* C10H13NO (P2_1): r²SCAN+rVV10 m_h* along a 5.5 m_0, m_h* along b 26 m_0
* RaAuAmSe3 (Cmcm): r²SCAN+rVV10 total magnetic moment per atom 1.00 μB per atom
* Sc2Cu2Ge3 (Cmcm): r2SCAN meta-GGA ΔE_f -0.57 eV atom⁻¹
* C6H6BrNO (P2_1/c): r²SCAN+rVV10 ⟨q_Bader⟩(C) 0.13 e, ⟨q_Bader⟩(H) 0.09 e, ⟨q_Bader⟩(O) -0.62 e, ⟨q_Bader⟩(N) -0.68 e, ⟨q_Bader⟩(Br) -0.03 e
* AgCuPO4 (I-4): r2SCAN meta-GGA stiffness matrix element C16 -0.6 GPa
* U2ScB6C3 (P6/mmm): r2SCAN meta-GGA interband ε_2 at 0.5 eV 48, interband ε_2 at 0.75 eV 40, interband ε_2 at 1 eV 30, interband ε_2 at 1.25 eV 29, interband ε_2 at 1.5 eV 22, interband ε_2 at 2 eV 16
* TaNiRuPt (Pmmm): r2SCAN meta-GGA unscreened free-carrier plasma energy ħω_p 3.99 eV, minimum Drude plasma frequency over polarization directions 3.29 eV, ħω of the lowest plasmon 14.59 eV, solar absorptance at zero transmittance 39 %, luminous transmittance T_lum for a 10 nm thin film 9 %, width of the hyperbolic region 0.00 eV
* Bi6MgO8(SO4)2 (C2): r²SCAN shifted to the HSE06 gap E_onset (direct absorption, α = 1/μm) 4.37 eV, calculated offset of the absorption onset above the band gap 0.06 eV, E_onset (direct absorption, α = 10/μm) 5.11 eV, direct contribution to the absorption coefficient at 589 nm 0.00 per μm, ideal solar conversion efficiency of a 0.5 micron thick PV cell without phonon-assisted absorption 0.0 %
* La4Pt3Te (P6_3/mmc): r2SCAN meta-GGA average Bader volume of La 22.6 Å3, average Bader volume of Pt 33.6 Å3, average Bader volume of Te 43.0 Å3
* C12H9I2N3Pb (Cc): r²SCAN+rVV10 stiffness matrix element C44 12.0 GPa, stiffness matrix element C55 3.7 GPa, stiffness matrix element C66 0.6 GPa, stiffness matrix element C15 0.2 GPa, stiffness matrix element C25 2.5 GPa, stiffness matrix element C35 0.3 GPa
* CaLaGa3O7 (Cmm2): r²SCAN + SOC r2SCAN E_g w/ SOC 3.97 eV
* Pt2Al (Pnma): r2SCAN meta-GGA stiffness matrix element C11 321 GPa, stiffness matrix element C12 179 GPa, stiffness matrix element C13 159 GPa, stiffness matrix element C22 330 GPa, stiffness matrix element C23 192 GPa, stiffness matrix element C33 313 GPa
* PrIr2B2 (Fddd): r2SCAN meta-GGA interband ε_2 at 3 eV 17, interband ε_2 at 5 eV 8.5
* Ba3CaB24 (P4/mmm): r2SCAN meta-GGA ⟨q_Bader⟩(Ba) 1.43 e, ⟨q_Bader⟩(Ca) 1.59 e, ⟨q_Bader⟩(B) -0.25 e
* La2ZrSe5 (Pnma): r²SCAN+rVV10 shear modulus 35.2 GPa, elastic modulus (E) 90.8 GPa, Poisson's ratio ν 0.29, density 6.39 g/cc, incompressibility K 68.0 GPa, elastic anisotropy index Aᵁ 0.66
* CsGd3CCl6 (C2/m): r²SCAN+rVV10 energy above the hull (EAH) 0.0 meV per atom, atomisation energy per atom 4.93 eV atom⁻¹, density 4.73 g/cc